Q: What does rev-vdW-DF2//r2SCAN+rVV10 give for tricarbonyl(1,3-cyclohexadiene)ruthenium adsorbed on amorphous-like RuO₂ layer on Ru(0001) with 3.8 surface OH per nm² (modelling Ru's native oxide) (1.57 nm² cell) (remark: not checked against measurements; a lower, reacted state exists; its electronic state is in doubt; one patch of a glass that a learned potential made)?
A: The molecular adsorption energy (negative if bound) is -0.79 eV.

Q: What does optB88-vdW//r2SCAN+rVV10 give for the reaction O-H* + RuO4 → O-RuO3(OH)* on hydroxylated monoclinic HfO2(-111), with 2.3 terminal OH and 2.3 bridging OH per nm² (1.31 nm² cell) (remark: r2SCAN+rVV10 missed its lab check on barriers; a lower path may exist; the adsorbed and transition states count from slightly different forms of the surface; the reference surface relaxed to a lower form; the surface rearranged as it relaxed)?
A: The reaction barrier from the adsorbed state is 1.17 eV.

Q: What does optB88-vdW//r2SCAN+rVV10 give for the reaction Mn(EtCp)2 → Mn(EtCp)* + EtCp* (Mn(EtCp)2 = bis(ethylcyclopentadienyl)manganese) on clean (0001) facet of Ru (1.01 nm² cell) (remark: r2SCAN+rVV10 missed its lab check on barriers; from a constrained structure, not a true saddle; the gas's spin state is unsure)?
A: The ΔE_TS (vs. separated reactants) is -3.51 eV.

Task: estimate the transition-state theory on r2SCAN+rVV10 result for AlCl3 adsorbed on a full inhibitor layer of (dimethylamino)trimethylsilane (bound by SiMe3(NMe2) → SiC5H14N* + ½ H2; 2.0 per nm²), less one molecule per cell, on clean (110) facet of Mo (1.54 nm² cell, gas at 10 Pa) (remark: not checked against measurements; with estimated vibrations).
Answer: log₁₀ of the equilibrium fractional surface coverage of the undissociated molecule at 250 °C, reactions excluded 0.0

Q: What does r2SCAN+rVV10 give for an inhibitor layer of 1,3-diisopropylimidazol-2-ylidene (bound by IiPr → C9H15N2* + ½ H2) on clean (100) surface of TiN (1.78 nm² cell) (remark: this method missed its lab check on layers' densities and losses; its electronic state is in doubt)?
A: The mean reaction energy of the molecules added between 0 and 0.6 per nm² is -1.55 eV.

Task: estimate the r2SCAN+rVV10 result for dimethylbis(methylcyclopentadienyl)hafnium adsorbed on clean C54-TiSi₂(001) (1.57 nm² cell) (remark: includes a rearrangement of the surface; the slab has a lower form).
Answer: closest approach of the molecule's C to any surface Ti atom 2.49 Å and net Bader charge of the adsorbed molecule -0.06 e

Task: estimate the r2SCAN+rVV10 result for the reaction Ru(EtCp)2 → C14H17Ru* + H* (by C-H scission; Ru(EtCp)2 = bis(ethylcyclopentadienyl)ruthenium) at a full inhibitor layer of p-toluidine (bound by toluidine → C7H8N* + ½ H2; 4.0 per nm²) on bare Cu(111) (1.48 nm² cell).
Answer: partial charge of the reacting Cu atom at the transition state from Bader analysis 0.17 e, partial charge of the reacting C atom at the transition state from Bader analysis -0.18 e and partial charge of the reacting H atom at the transition state from Bader analysis -0.14 e

Q: What does transition-state theory on rev-vdW-DF2//r2SCAN+rVV10 give for the reaction Mo(NMe2)4 → C8H23MoN4* + H* (by C-H scission; Mo(NMe2)4 = tetrakis(dimethylamido)molybdenum) at a full inhibitor layer of aniline (bound by aniline → C6H6N* + ½ H2; 2.7 per nm²), less one molecule per cell, on clean (110) facet of W (1.48 nm² cell, gas at 10 Pa) (remark: not checked against measurements; an unconfirmed saddle; assumes that the H is carried off; its electronic state is in doubt; with estimated vibrations)?
A: The lg(r_net / s⁻¹) per site, competing pathways excluded, T = 150 °C is -3.6, the lg(r_net / s⁻¹) per site, competing pathways excluded, T = 250 °C is -4.1 and the lg(r_net / s⁻¹) per site, competing pathways excluded, T = 350 °C is -4.4.